CsC4N3 (P-1) was studied in AM05, where its computed band gap equals 3.46 eV.

Al4NbZr (F-43m) ((001) in-plane biaxial strain of +1%) was studied in HSE06 hybrid DFT, where its computed band gap equals 0.00 eV.

Within HISS, BeCa3O4 (I-42m) is found to have a computed band gap of 6.07 eV.

Experiment gives FeSi (cubic) a band gap of 0.06 eV (approximate, at or below 100 K; gap disappears on warming). Within HSE06 hybrid DFT, FeSi (P6/mmm) (on the lattice of FeGe) is found to have a computed band gap of 0.00 eV.

Al2Au3Ta (P4/mmm) was studied in GGA-PBEsol, where its computed band gap equals 0.00 eV.

MnZn2CoSe4 (P-42m) (-0.75% uniaxial strain along [001]) was studied in HSE06 hybrid DFT, where its computed band gap equals 1.84 eV.

Within HSE06 hybrid DFT, MgMn3SeTe3 (C2) is found to have a computed band gap of 2.49 eV.

Within HSE12, In3Ga3Sb2P4 (Cm) is found to have a computed band gap of 1.01 eV.

Within HSE06+D3, PdSe2I6 (P-1) (at a pressure of 4 GPa) is found to have a computed band gap of 1.16 eV.

Within MVS, AuGaS2 (I-42d) is found to have a computed band gap of 1.12 eV.

Experiment gives Mo0.5Ru0.5 (alloy) a band gap of 0 eV (a metal, no gap). RuMo (Pmma) was studied in DFT-LDA, where its computed band gap equals 0.00 eV.

GaAl2Pt9 (P-3m1) was studied in r2SCAN+rVV10, where its computed band gap equals 0.00 eV.

Within revTPSS, ZrSiC2 (P3m1) (at 2.5 GPa) is found to have a computed band gap of 0.86 eV.

1T-chromium ditelluride (P-3m1) was studied in HISS, where its computed band gap equals 0.00 eV.

HgCd5Se4Te2 (P3m1) was studied in M06-2X, where its computed band gap equals 2.97 eV.

In experiments on SiO2 (amorphous, fused silica), the band gap is 8.9 eV. silica (SiO2) (I-4) was studied in vdW-DF3-opt1, where its computed band gap equals 5.55 eV.